Simulation summary

orthorhombic FeCoAs2 in Pmn2_1, #31 was studied in r2SCAN meta-GGA, where its density equals 8.20 g/cm3, its energy relative to competing phases equals 108 meV atom⁻¹, its atomisation energy per atom equals 3.91 eV/atom and its DOS at E_F equals 0.31 per eV per atom. rhombohedral Hg5Bi2 in R-3m, #166 was studied in r2SCAN+D4, where its ω_p (maximum over directions) equals 6.54 eV, its electron mean free path–resistivity product λρ_0 equals 13.5 10⁻¹⁶ Ω m², its ρ_0λ along the optimal transport axis equals 12.3 10⁻¹⁶ Ω m² and its product of bulk resistivity and mean free path along the least favourable axis equals 16.9 10⁻¹⁶ Ω m².